| compound | symmetry | observed | functional | result |
|---|---|---|---|---|
| B1 ScAs | - | cohesive energy 227 kcal/mol, or 4.92 eV per atom (six-coordinate structure) | DFT-PBE | density 4.83 g/cm³; energy above competing phases -403 meV/atom; cohesive energy 4.93 eV/atom; states at Fermi level 0.14 per eV per atom |
| CsCl-type ZrRu | - | - | DFT (r2SCAN) | density 9.22 g/cm³; energy above competing phases -218 meV/atom; cohesive energy 6.70 eV/atom; states at Fermi level 0.23 per eV per atom |
| Ca2BiF | P21/c | - | r2SCAN+rVV10 | density 4.93 g/cm³; cohesive energy 4.23 eV/atom |
| RbCdZrF7 | Cmcm | - | DFT (r2SCAN) | density 4.34 g/cm³; energy above competing phases 2 meV/atom; cohesive energy 4.80 eV/atom |